Calculated properties

LAK on r²SCAN geometries predicts that an O atom (bonded to 1 In, 1 Ga and 2 Zn; 2.48 Å from the defect) at interstitial H (charge -1; as a hydroxyl; nearest metals Zn at 2.4 Å, Zn at 2.5 Å, Ga at 2.5 Å, Zn at 2.9 Å and Zn at 3.1 Å) in amorphous InGaZnO4 generated with a cooling rate of 270 K/ps (remark: such values missed their lab check; a learned potential made the glass; metals trap two of the electrons, and in HSE06 such forms are almost never as stable as charge +1) has a quadrupole coupling C_Q of ¹⁷O of 2.33 MHz.

LAK on r²SCAN geometries gives an O atom (bonded to 2 In and 2 Zn; 2.70 Å from the defect) (the higher in coupling of 2 such) at interstitial H (charge -1; as a hydroxyl; nearest metals Zn at 2.2 Å, Zn at 2.3 Å, In at 2.5 Å, In at 2.6 Å and In at 2.6 Å) in non-crystalline In-Zn oxide of metal composition In:Zn = 1:3 (remark: such values missed their lab check; a learned potential made the glass; it may ionize in a larger cell; metals trap two of the electrons, and in HSE06 such forms are almost never as stable as charge +1; includes a lasting rearrangement of the glass) a quadrupole coupling C_Q of ¹⁷O of 3.96 MHz.

LAK on r²SCAN geometries gives an O atom (bonded to 2 In, 1 Ga and 1 Zn; 2.25 Å from the defect) at interstitial H (charge +1; as a hydroxyl; nearest metals Ga at 2.3 Å, Zn at 2.4 Å, Zn at 2.5 Å, Zn at 2.6 Å and In at 3.1 Å) in amorphous In-Ga-Zn oxide (In:Ga:Zn = 1:1:2) (remark: such values missed their lab check; a learned potential made the glass) a quadrupole coupling C_Q of ¹⁷O of 2.80 MHz.

HSE06 on r²SCAN geometries predicts that an O atom (bonded to 2 In and 2 Zn at 2.02 to 2.21 Å) in amorphous oxide with a metal composition of In:Ga:Zn = 4:2:3 (defect-free quenched configuration #3) (remark: such values missed their lab check; a learned potential made the glass) has a quadrupole coupling C_Q of ¹⁷O of 1.75 MHz.

r2SCAN predicts that an O atom (bonded to 1 In and 3 Zn at 1.97 to 2.20 Å) in non-crystalline In-Zn oxide of metal composition In:Zn = 1:2 (defect-free quenched configuration #1) (remark: such values missed their lab check; a learned potential made the glass) has a quadrupole coupling C_Q of ¹⁷O of -1.89 MHz and a field-gradient asymmetry η of 0.53.

HSE06 on r²SCAN geometries predicts that an O atom (bonded to 2 In, 1 Ga and 1 Zn; 2.63 Å from the defect) at an O vacancy holding one H (charge -1; as H on metal; the missing O was bonded to 3 In; nearest metals In at 1.9 Å, In at 2.2 Å, In at 2.4 Å, In at 2.5 Å and Ga at 3.6 Å) in amorphous oxide with a metal composition of In:Ga:Zn = 5:1:6 (remark: such values missed their lab check; a learned potential made the glass; it may ionize in a larger cell; metals trap two of the electrons, and in HSE06 such forms are almost never as stable as charge +1; includes a lasting rearrangement of the glass) has a quadrupole coupling C_Q of ¹⁷O of 1.84 MHz.

HSE06 on r²SCAN geometries predicts that an O atom (bonded to 3 Ga; 3.78 Å from the defect) at an O vacancy holding one H (charge +1; as H on metal; the missing O was bonded to 3 Ga; nearest metals Ga at 1.8 Å, Ga at 2.0 Å, Ga at 2.9 Å, Ga at 3.0 Å and Ga at 3.4 Å) in amorphous Ga2O3 (remark: such values missed their lab check; a learned potential made the glass) has a quadrupole coupling C_Q of ¹⁷O of 4.67 MHz.

r2SCAN predicts that an O atom (bonded to 3 In; 2.81 Å from the defect) at an O vacancy holding one H (charge +1; as H on metal; the missing O was bonded to 3 In and 1 Zn; nearest metals Zn at 1.8 Å, In at 2.2 Å, In at 2.3 Å, In at 2.5 Å and In at 3.6 Å) in amorphous oxide with a metal composition of In:Ga:Zn = 5:1:3 (remark: such values missed their lab check; a learned potential made the glass) has a quadrupole coupling C_Q of ¹⁷O of 4.86 MHz and a field-gradient asymmetry η of 0.34.

HSE06 on r²SCAN geometries predicts that an O atom (bonded to 1 In, 2 Ga and 1 Zn; 3.57 Å from the defect) at interstitial H (charge -1; as H on metal; nearest metals Zn at 1.6 Å, Ga at 2.2 Å, Zn at 2.7 Å, Ga at 2.9 Å and In at 3.0 Å) in amorphous oxide with a metal composition of In:Ga:Zn = 1:3:2 (remark: such values missed their lab check; a learned potential made the glass; usually not the lowest form at this charge) has a quadrupole coupling C_Q of ¹⁷O of -1.91 MHz.

r2SCAN predicts that an O atom (bonded to 3 In and 1 Ga; 3.97 Å from the defect) at interstitial H (charge +1; as a hydroxyl; nearest metals Ga at 2.4 Å, In at 2.4 Å, In at 2.7 Å, Zn at 2.8 Å and Zn at 3.0 Å) in amorphous oxide with a metal composition of In:Ga:Zn = 2:1:2 (remark: such values missed their lab check; a learned potential made the glass) has a quadrupole coupling C_Q of ¹⁷O of -1.21 MHz and a field-gradient asymmetry η of 0.56.

r2SCAN predicts that an O atom (bonded to 1 In and 2 Ga; to 2 In and 1 Ga without the defect; 1.98 Å from the defect) at an O vacancy holding one H (charge +1; as H on metal; the missing O was bonded to 1 In and 2 Ga; nearest metals Ga at 1.8 Å, Ga at 2.2 Å, In at 2.5 Å, Ga at 2.8 Å and In at 3.6 Å) in non-crystalline In-Ga oxide of metal composition In:Ga = 1:1 (remark: such values missed their lab check; a learned potential made the glass) has a quadrupole coupling C_Q of ¹⁷O of 6.39 MHz and a field-gradient asymmetry η of 0.21.

r2SCAN predicts that an O atom (bonded to 1 Ga and 3 Zn; 2.83 Å from the defect) at an O vacancy (charge 0; the missing O was bonded to 2 Ga and 2 Zn; nearest metals Ga at 1.4 Å, Ga at 1.6 Å, Zn at 2.1 Å, Zn at 2.5 Å and Zn at 3.3 Å) in amorphous In-Ga-Zn oxide (In:Ga:Zn = 1:3:6) (remark: such values missed their lab check; a learned potential made the glass) has a quadrupole coupling C_Q of ¹⁷O of -3.64 MHz and a field-gradient asymmetry η of 0.65.

LAK on r²SCAN geometries gives an O atom (bonded to 2 In and 2 Zn at 1.98 to 2.18 Å) in amorphous oxide with a metal composition of In:Ga:Zn = 3:1:2 (defect-free quenched configuration #2) (remark: such values missed their lab check; a learned potential made the glass) a quadrupole coupling C_Q of ¹⁷O of 2.41 MHz.

r2SCAN predicts that an O atom (bonded to 3 In and 1 Zn; 2.77 Å from the defect) at an O vacancy (charge +2; the missing O was bonded to 3 In and 1 Ga; nearest metals In at 2.1 Å, In at 2.5 Å, In at 2.5 Å, Ga at 2.8 Å and Ga at 3.7 Å) in amorphous oxide with a metal composition of In:Ga:Zn = 3:2:1 (remark: such values missed their lab check; a learned potential made the glass) has a quadrupole coupling C_Q of ¹⁷O of 2.70 MHz and a field-gradient asymmetry η of 0.29.

r2SCAN gives an O atom (bonded to 3 In and 1 Zn; 3.89 Å from the defect) at interstitial H (charge -1; as a hydroxyl; nearest metals In at 2.5 Å, Zn at 2.6 Å, In at 2.7 Å, In at 2.9 Å and In at 2.9 Å) in non-crystalline In-Zn oxide of metal composition In:Zn = 2:1 (remark: such values missed their lab check; a learned potential made the glass; it may ionize in a larger cell; metals trap two of the electrons, and in HSE06 such forms are almost never as stable as charge +1; includes a lasting rearrangement of the glass) a quadrupole coupling C_Q of ¹⁷O of 3.36 MHz and a field-gradient asymmetry η of 0.28.

HSE06 on r²SCAN geometries predicts that an O atom (bonded to 2 In and 1 Zn; 3.73 Å from the defect) at an O vacancy holding one H (charge +1; as H on metal; the missing O was bonded to 4 In; nearest metals In at 2.1 Å, In at 2.2 Å, In at 2.2 Å, In at 2.4 Å and Zn at 3.5 Å) in non-crystalline In-Zn oxide of metal composition In:Zn = 1:1 (remark: such values missed their lab check; a learned potential made the glass) has a quadrupole coupling C_Q of ¹⁷O of -3.53 MHz.